- ordered GeS0.5Se0.5 (space group P4/nmm, #129): r2SCAN meta-GGA formation energy -0.1 eV per atom